First-principles data

Q: What does r2SCAN+rVV10 give for a ferroelectric o-phase (Pca21) ZrO2 (111) layer between two grounded Ru (0001) contacts (8-cation-plane film, Ru (hcp) strained to match, abrupt contacts, single-domain state, P vs. cubic fluorite) (remark: this method missed its lab check; includes any change in the interface's bonding)?
A: The change in electron barrier height on polarisation reversal (pointing away from the electrode minus towards it) is -0.26 eV and the effective interfacial screening length is -0.033 Å.

Task: estimate the ωB97M-V/C-PCM//B3LYP-D4 result for the etch reaction of Si(SiH3)(OH)2-SiH3 with HF + HCl (silicon cluster model, Si-Si bond breaking, aqueous) (3 extra explicit H2O, [preassociated etchant] = 1 M, associative mechanism) (remark: this method missed its lab check).
Answer: G(reactant complex) − G(separated reactants) at 25 °C 15.9 kJ/mol

Task: estimate the DFT-r2SCAN result for F diffusion along the coherent interface of W(001) with TiN(001) (1:1 lattice match, 0° rotation, strains of 5.9% and 5.9% in TiN) (remark: this method missed its lab check; an idealized interface).
Answer: E(substitutional F) − E(most stable F state there) 0.93 eV

Task: estimate the DFT-r2SCAN result for an ordered substitutional alloy with Si occupying 1/8 of the N sites in AlN (P63mc, hexagonal) (B4 parent lattice, cell formula Al8N7Si, cell symmetry P3m1, total charge 0, tensile axis [0001], uniaxial stress conditions).
Answer: volume change at 10.6% tensile strain 7.1 % and volume change at 11.2% tensile strain 7.6 %

Task: estimate the PBEsol on rescaled r2SCAN geometries result for a free-standing 0.75 nm thick (101) film of CuAl2 (I4/mcm) (12 atomic layers, both faces Al-terminated and cut 0.34 Å above the next Cu layer, with 4.3 N atoms/nm² adsorbed in an ordered layer on the top face, 300 K, current along [010]) (remark: not checked against measurements; partly reconstructed from the ideal cut).
Answer: conductance per unit width in the ballistic limit (Fermi energy shifted by -0.2 eV) 4.72 G₀/nm, conductance per unit width in the ballistic limit (Fermi energy shifted by -0.1 eV) 4.46 G₀/nm, conductance per unit width in the ballistic limit (Fermi energy shifted by +0.1 eV) 4.51 G₀/nm and conductance per unit width in the ballistic limit (Fermi energy shifted by +0.2 eV) 4.72 G₀/nm

Q: What does HSE06 on r2SCAN geometries give for an O atom (neighbours Zn at 2.00 Å (which has 4 O), In at 2.07 Å (4 O), Zn at 2.13 Å (4 O), In at 2.20 Å (4 O); 3.01 Å from the defect) at an O vacancy holding two H (charge 0; as two H on metals; the missing O was bonded to 4 In; nearest metals In at 2.2 Å, In at 2.3 Å, In at 2.4 Å, In at 2.8 Å and Zn at 3.0 Å) in a-In–Ga–Zn–O with cation ratio In:Ga:Zn = 2:1:3 (remark: such values missed their lab check; a learned potential made the glass)?
A: The C_Q (e²qQ/h) of ¹⁷O is -3.59 MHz and the quadrupolar asymmetry parameter ηQ is 0.40.

Q: What does HSE06 on r2SCAN geometries give for an O atom (bonded to 1 In and 2 Ga; 2.86 Å from the defect) at interstitial H (charge -1; as H on metal; nearest metals Ga at 1.6 Å, Zn at 2.6 Å, Ga at 2.8 Å, Zn at 2.9 Å and In at 3.0 Å) in amorphous In-Ga-Zn oxide (In:Ga:Zn = 1:2:1) (remark: such values missed their lab check; a learned potential made the glass; usually not the lowest form at this charge; includes a lasting rearrangement of the glass)?
A: The C_Q (e²qQ/h) of ¹⁷O is 5.68 MHz.

Task: estimate the HISS result for a regular Al-Sn bond near the interface of amorphous Al2O3 on SnO(001) (0.7 Å into the SnO from interface 1, total charge 0, reaction: Al-Sn + HF → Al-F + H-Sn) (remark: one path at one site in one model; may include a change elsewhere in the stack; the end differs between HSE06 and r2SCAN; not checked against measurements).
Answer: final-state energy, EFS, with the bare neutral site and HF in the gas phase as the energy zero -0.45 eV

Q: What does RPBE + transition-state theory with a kT/h prefactor give for a regular Si-Si bond near the interface of SiO2 on relaxed Si0.25Ge0.75(001) (0.7 Å into the Si0.25Ge0.75 from interface 2, total charge 0, reaction: Si-Si + H2O → Si-OH + H-Si) (remark: one path at one site in one model; the bonds that change differ from those named; not checked against measurements)?
A: The base-10 logarithm of the reverse rate constant (s⁻¹) including zero-point energy at 125 °C is -3.5 and the base-10 logarithm of the reverse rate constant (s⁻¹) including zero-point energy at 400 °C is 3.4.

Task: estimate the DFT-r2SCAN result for Ti-doped InGaZnO4 (R3m, 4% of In sites, 4.9×10²⁰ cm⁻³) (Ga and Zn on separate crystal planes, periodically arranged neutral dopants, cell fixed to the undoped r2SCAN one, spin-orbit interaction omitted) (remark: not checked against measurements).
Answer: carrier group velocity at the Fermi surface divided by that of the pristine host band, corrected for the array's zone folding 0.78, Bloch spectral weight of the unfolded band at the Fermi level EF 74 %, Ti contribution to the band at the Fermi level 17 % and band weight on replaced host atom (undoped, at FS) 1.2 %

Task: estimate the DFT-PBEsol result for intergranular diffusion of Ge along the Σ5 (210)[001] symmetrical tilt boundary in fcc Rh (remark: the same calculation in r2SCAN missed its lab check; may depend on the cell's width).
Answer: Em(Ge_i) along [1-20], interstitial or interstitialcy 1.91 eV

Task: estimate the ωB97X-D3(BJ) result for the gas-phase protolysis Ta(N(CH3)2)5 + HI → Ta(N(CH3)2)4I + HN(CH3)2.
Answer: R_Ta–N (reacting bond in reactant 1) 2.02 Å, MBO of the reacting Ta–N bond in reactant 1 1.10, Hirshfeld charge q_Ta in reactant 1 0.73 e, d(H–I) of the reacting bond in the second reactant 1.61 Å and MBO(H–I) for the reacting bond in the second reactant 0.99

Task: estimate the DFT-r2SCAN result for (100) cleavage of SnO2 (P42/mnm, tetragonal) (rutile-type, interlayer spacing 0.53 Å at the cleavage plane, O as the top layer of each surface).
Answer: number of broken bonds per unit area 13.1 per nm² and longitudinal modulus along the plane normal 251 GPa

Task: estimate the DFT-HSE06 result for Mn on Ga's site next to P on N's site in wurtzite GaN (P63mc) (charge +1, spin 3/2, about Cs symmetry, nucleus: Ga with 3 N at 1.92 to 1.93 Å and 1 P at 2.25 Å, 3.72 Å from the atom with the most spin, mean of 2 alike) (remark: the isotropic part lacks core polarization).
Answer: smallest-magnitude principal value of the ⁶⁹Ga hyperfine tensor 11.4 MHz, ⁶⁹Ga principal hyperfine coupling constant (second largest in magnitude) 11.4 MHz and gallium-69 hyperfine parameter along the principal axis of strongest coupling 15.4 MHz

Q: What does HISS give for an As vacancy with added F near the interface of Al2O3 on As-terminated GaAs(001) (0.7 Å into the GaAs from interface 1, the upper As-terminated (001) face of GaAs against Al2O3) (remark: one site in one model; includes a wider rearrangement of the stack; the defect moves or rebonds away from this site; its depth differs with its charge; not checked against measurements)?
A: The final-minus-initial energy of the passivation reaction, exchanging atoms with molecular F2, at EF = Ev + Eg/2 of GaAs is -5.80 eV and the passivation reaction energy (negative if exothermic) from HF, releasing 1/2 H2, Fermi level at mid-gap of GaAs is -2.76 eV.

Q: What does DFT-HSE06 give for N on O's site next to N on O's site in HfZrO4 (Pc) (polar orthorhombic phase, Hf and Zr in alternate (001) planes, charge +3, spin 1/2, on the O site with 2 Hf and 1 Zr at a mean 2.11 Å and the O site with 2 Hf and 2 Zr at a mean 2.19 Å, about C1 symmetry, nucleus: O with 1 Hf at 2.01 Å and 2 Zr at 2.05 to 2.13 Å, 2.89 Å from the atom with the most spin) (remark: the sign means little, as η is near 1)?
A: The ¹⁷O nuclear quadrupole coupling e²Qq/h is 1.01 MHz and the electric field gradient asymmetry parameter is 0.91.

Q: What does LAK on r2SCAN geometries give for an In atom (bonded to 5 O; 3.07 Å from the defect) at interstitial H (charge -1; as H on metal; nearest metals Zn at 1.6 Å, Zn at 1.7 Å, Zn at 2.4 Å, Zn at 2.5 Å and In at 3.1 Å) in amorphous indium-zinc oxide (1:5 In:Zn) (remark: such values missed their lab check, which had only other elements; a learned potential made the glass; usually not the lowest form at this charge; the sign means little, as η is near 1)?
A: The nuclear quadrupole interaction constant C_Q(¹¹⁵In) is -108 MHz.

Q: What does r2SCAN+rVV10 give for the etch step (*N)2(*NH)SiH + HF(g) + NH3(g) → (*N)2(*NH)SiF + H2(g) + NH3(g) (HF replacing H, with NH3 as the proton's relay) on (0001) β-Si3N4 bearing 6.0 Si-H bonds and 6.0 NH groups per nm² (computational cell spanning 1.50 nm² in the surface plane)?
A: The zero-point energy correction to the co-adsorption energy of the two reactant molecules is 0.16 eV and the vibrational zero-point energy of the separated products relative to that of the separated reactants is -0.14 eV.

Task: estimate the r2SCAN+rVV10//rev-vdW-DF2 result for the bond-breaking step CH3CH2I* → CH2CH2I* + H* on iodine-precovered ruthenium (0001), 4.9 I nm⁻² (1.02 nm² of surface per periodic cell) (remark: the same calculation in rev-vdW-DF2 missed its lab check on clean surfaces' barriers; an adsorbed state may be short-lived).
Answer: reverse barrier height, Eb,rev, from products at infinite separation on the surface 0.59 eV

Q: What does DFT-r2SCAN give for Mo interstitial in a-SrTiO3 (q = +1, ensemble mean over amorphous models, lowest-energy site in each) (remark: a learned potential made the glass)?
A: The Mo Bader charge is 1.35 e and the total magnetization is 1 Bohr magnetons.

Task: estimate the DFT-r2SCAN result for interstitial molecular O2 in amorphous gallium zinc oxide (Ga:Zn = 1:1) (located by a void, where at net charge 0 it sits as triplet molecular O2, one end forming a 2.36 Å Zn–O bond and the other O free of metal bonds) (remark: a learned potential made the glass; not checked against measurements, and a related check on crystals missed; one site in one model).
Answer: (0/-2) transition level below the conduction band 0.66 eV, (0/-1) acceptor level below the conduction band 0.77 eV and (-1/-2) double acceptor level below the conduction band 0.55 eV

Task: estimate the DD-PBE0 on HSE06 geometries result for an Os dopant on an In site (Os_In) in bixbyite In2O3 (Ia-3, cubic) (charge +3, spin 1, on the In site with 6 O at a mean 2.19 Å, about C2 symmetry, nucleus: O with 1 Os at 1.85 Å and 3 In at 2.38 to 2.44 Å, 1.85 Å from the atom with the most spin, mean of 2 alike).
Answer: isotropic hyperfine parameter a for ¹⁷O -4.73 MHz, anisotropic ¹⁷O hyperfine coupling constant b (A∥ = a + 2b) -9.00 MHz, ¹⁷O nuclear quadrupole coupling e²Qq/h -6.01 MHz and Voronoi spin population of the atom 0.113 electrons

Q: What does PBEsol ΔSCF on r2SCAN+rVV10 geometries give for a C atom (bonded to 2 H, N and C) of intact adsorbed (3-aminopropyl)triethoxysilane on clean Cu(111) (adsorbed at a surface density of 0.67 × 10¹⁴ per cm²) (remark: not checked against measurements)?
A: The core-level C 1s binding-energy shift (relative to C bonded to 2 H, N and C in gaseous APTES, after adding the adsorbate-free surface's work function) is -0.31 eV.

Q: What does DD-r2SCAN give for a complex of a Mg dopant on an Al site and a La dopant on an Al site (Mg_Al–La_Al) in α-Al2O3 (R-3c, rhombohedral) (ground-state configuration in each charge state) (remark: the supercell may bias an open shell's anisotropy; not checked against measurements)?
A: The P_min (q = 0), lowest principal value of the elastic dipole tensor Pij (P > 0 for expansion) is 27.4 eV, the intermediate principal elastic dipole component, charge 0 (sign convention: positive = expansive) is 38.2 eV and the maximum eigenvalue of the elastic dipole tensor Pij for q = 0 (positive = expansive) is 45.9 eV.

Q: What does harmonic transition-state theory on rev-vdW-DF2 give for the surface reaction SiI3N(CH3)2* → N(CH3)2* + SiI3* on tetragonal MoSi2(110) (Mo/Si termination) (remark: this method missed its lab check on barriers)?
A: The log10 k_fwd (s⁻¹) at 200 °C is 1.8, the log10 k_fwd (s⁻¹) at 300 °C is 3.7, the log10 k_fwd (s⁻¹) at 400 °C is 5.1, the log10 of the reverse reaction rate per site in s⁻¹ at unit coverages and 300 °C is -0.4 and the log10 of the reactive sticking coefficient at 300 °C is 0.0.

Q: What does DFT-PBEsol give for the band of the Si-O stretch of OH bonded to Hf and Si (one mode per cell) at the reacting site before the step O-HfCl3* + iPrOH → O-HfCl2(OiPr)* + HCl (earlier: HfCl4 binds at O-H and loses Cl as HCl) on (101)-oriented alpha-cristobalite SiO2 with 4.9 Q3 Si-OH surface sites per nm² (cell covering 1.6 square nanometres) (remark: such values missed their lab check in r2SCAN+rVV10; less sure, as it couples to atoms that were held)?
A: The ω_harm is 809 cm⁻¹.

Q: What does DFT-r2SCAN give for diffusion of interstitial B in Mo2C (Pbcn, orthorhombic) (top of the in-plane migration barrier, (010) plane, 1-fold C-coordinated B, host C off-lattice)?
A: The nearest B–C separation is 1.65 Å and the B–vacancy distance (vacancy on the nearest ideal C site) is 0.22 Å.

Q: What does DD-PBE0 on r2SCAN geometries give for Sb interstitial in a-La2O3 (charge q = +2, EF − E_VBM = Eg/2, mean of the per-cell minimum-energy sites) (remark: not checked against measurements; a learned potential made the glass; the glass settled further in some cells; this method may prefer other sites)?
A: The solution energy relative to a free Sb atom is -2.53 eV.

Task: estimate the rev-vdW-DF2//r2SCAN+rVV10 result for RuO4 adsorbed at a hydroxylated wurtzite ZnO(0001) surface bearing 5.6 OH in bridging sites per nm² (coverage 0.92 × 10¹⁴ cm⁻², molecular state) (remark: not checked against measurements; the gap nearly closes, so it's sensitive to the cell and method; the slab has an unscreened polarization field; a bond of the surface opens).
Answer: adsorption energy, negative when adsorption is favourable -0.84 eV

Task: estimate the RPBE result for interstitial B at the Σ9 (221)[1-10] symmetric tilt grain boundary in fluorite CoSi2 (one solute atom per 1.27 nm²) (remark: not checked against measurements; it's nearly two separate defects in one place).
Answer: segregation energy from its most stable form, which pushes one Co off its site into an interstice, in bulk CoSi2 (negative if bound) (most stable site) -0.07 eV

Task: estimate the binary-encounter-Bethe (BEB) theory on G0W0 levels//ωB97X-D3(BJ) result for gaseous Ge(vinyl)4 (name: tetravinylgermane) (remark: not checked against measurements).
Answer: total cross section for ionization by electron impact at 10 eV 0.0376 Å², total cross section for ionization by electron impact at 12 eV 1.49 Å², total cross section for ionization by electron impact at 15 eV 4.40 Å², total cross section for ionization by electron impact at 20 eV 9.96 Å², total cross section for ionization by electron impact at 30 eV 18.0 Å² and total cross section for ionization by electron impact at 50 eV 23.9 Å²

Task: estimate the DFT-r2SCAN result for an O atom (bonded to 4 In; 3.01 Å from the defect) at an O vacancy holding two H (charge +2; as one H on metal and a hydroxyl; the missing O was bonded to 2 In and 1 Ga; nearest metals Ga at 1.8 Å, In at 2.3 Å, In at 2.9 Å, In at 3.7 Å and Ga at 3.7 Å) in amorphous In-Ga oxide (In:Ga = 1:1) (remark: not checked against measurements; a learned potential made the glass; without the cell's charged background, about 0.2 eV higher per unit of positive charge; with the core hole its sign may differ).
Answer: O 1s binding energy shift in the initial-state approximation, relative to the O mean in the pristine film 0.71 eV and O 1s binding energy shift in the initial-state approximation, relative to the same atom without the defect 0.28 eV